DFT results

Calculations on ZnCdSSe (#24) with r²SCAN (remark: doubtful: it includes the strain energy of another functional's geometry) yield a ΔE_mix vs. P4̄m2 Cd₂SSe and P4̄m2 Zn₂SSe of 5.736 meV per atom.
Calculations on Zn₃CdS₂Se₂ (#42) with PBE yield a ΔE_mix vs. P4̄m2 Cd₂SSe and P4̄m2 Zn₂SSe of 8.105 meV per atom and a harmonic average of the effective mass of holes over crystal directions of 0.265 m_e.